Computed values

Compound & Space group & Case & Method & Remark & Result \\
\hline
MoMn2Al & Fm-3m & - & PBEsol+DMFT & - & maximum dynamically screened moment of a d shell in the paramagnetic state 1.344 μB; largest instantaneous d-shell magnetic moment 2.437 μB; quasiparticle mass enhancement 2.611 \\
rhombohedral ZnCdMg2O4 & R3m, no. 160 & +1% uniaxial strain along [0001] & DFT (PBEsol) & - & cell parameter a 3.057 angstrom; unit-cell edge length c 30.81 angstrom; mass per unit volume 5.800 g/cm3; ⟨dNN⟩ 2.152 angstrom; smallest first-neighbour distance of oxygen 2.113 angstrom; longest O–neighbour distance in the first coordination sphere 2.333 angstrom \\
trigonal SnCdPbS3 & P3m1, no. 156 & - & DFT (PBEsol) & - & atomic volume 23.0 A^3/atom \\
InGa2P3 & P3m1 & -1.6% biaxial strain in the (0001) plane & PET-MAD-S 1.6+D3(BJ) (machine-learned potential) & - & E_strain 5.895 meV atom⁻¹; mean in-plane normal stress in the tension-positive convention -2.789 GPa \\
tetragonal Si7C & P-4m2, no. 115 & at 5 GPa & DFT (PBEsol) & - & atomic volume 16.5 A^3/atom \\
rhombohedral AgCaSI & R-3m, no. 166 & - & rVV10 & - & E_f -1.35 eV atom⁻¹ \\
chalcopyrite copper aluminum diselenide & - & - & rVV10 & without LO-TO splitting & top zone-centre optical mode 345 cm⁻¹ \\
ZnTl2Se4 & I-4 & - & DFT (r2SCAN) & - & E_f -0.42 eV atom⁻¹ \\
Sn2Ge3SiN8 & R3m & - & DFT (r2SCAN) & without LO-TO splitting & top zone-centre optical mode 904 cm⁻¹ \\
Hg2Zn3S2Te3 & R3m & - & PET-OMAD-S (machine-learned potential) & - & bulk elastic modulus 51 GPa \\
rhombohedral RhAg2RbF6 & R-3, no. 148 & -0.8% biaxial strain in the (11-20) plane & rVV10 & - & computed smallest direct gap 1.451 eV \\
triclinic InLiAg2Br2Cl4 & P1, no. 1 & on the lattice of Na2LiInBr2Cl4 & DFT (r2SCAN) & without LO-TO splitting & top zone-centre optical mode 248 cm⁻¹ \\
tetragonal Co2IrNb & P4/mmm, no. 123 & -1.6% biaxial strain in the (110) plane & DFT (r2SCAN) & - & cell parameter a 3.718 angstrom; unit-cell edge length c 3.637 angstrom; mass per unit volume 13.31 g/cm3; ⟨dNN⟩ 2.594 angstrom; smallest first-neighbour distance of iridium 2.594 angstrom; longest Ir–neighbour distance in the first coordination sphere 2.664 angstrom \\
tetragonal GaMn2Ge & I4mm, no. 107 & - & DFT (PBEsol) & - & atomic volume 13.1 A^3/atom \\
B2 rhodium aluminide & Pm-3m, no. 221 & -1% biaxial strain in the (111) plane & optPBE-vdW & - & electronic density of states near the Fermi level (within about 0.2 eV) 0.329 states/eV per atom; mean Fermi velocity ⟨vF⟩ 5.088 10⁵ m/s; E_strain 3.131 meV atom⁻¹; mean in-plane normal stress in the tension-positive convention -3.648 GPa \\
cubic RuCaSrH6 & F-43m, no. 216 & - & WC & - & me* 0.67 m₀ \\